Simulation summary

compound & system & theory & remark & result \\
\hline
Hf(NEtMe)4 adsorbed on Ge(100)-(2×1), with one OH and one H on each dimer, and every OH on the same side of the row & intact molecule, surface coverage 0.39 nm^-2 & rev-vdW-DF2//r2SCAN+rVV10 & not checked against measurements; at best metastable, as a reacted form is lower in r2SCAN+rVV10 & binding energy to the surface (negative if bound) -1.09 eV \\
O₂* on Ir(111) bearing 2.5 pre-adsorbed N,N′-dimethylacetamidinate (Me-amd) ligands per nm² & 1.61 nm² cell, Me-amd: N,N'-dimethylacetamidinate & r2SCAN+rVV10//rev-vdW-DF2 & the same calculation in rev-vdW-DF2 missed its lab check on clean surfaces; an adsorbed state may be short-lived & ΔE_ads (negative for stable adsorption) -1.86 eV \\
Rh(CH₂CHCH₂)(CO)₂ on Rh(111) with 6.0 preadsorbed NH per nm² & supercell area of 1.01 nm² & r2SCAN+rVV10//rev-vdW-DF2 & the same calculation in rev-vdW-DF2 missed its lab check on clean surfaces; the layer rearranges into a higher form than its reference, and a lower one may exist; the slab's lower magnetic state isn't used & ΔE_ads (negative for stable adsorption) -2.85 eV; change in adsorbate binding energy from the clean surface (positive = weakened, negative = strengthened) 0.93 eV \\
NiCl₂/NiAl(110) adsorption system (Al/Ni-terminated, 5.3 C₂H₅/nm² preadsorbed) & supercell area of 0.94 nm² & optB88-vdW//rev-vdW-DF2 & the same calculation in rev-vdW-DF2 missed its lab check on clean surfaces; the layer rearranges into a lower form than its reference & ΔE_ads (negative for stable adsorption) -2.60 eV; change in adsorbate binding energy from the clean surface (positive = weakened, negative = strengthened) 0.49 eV \\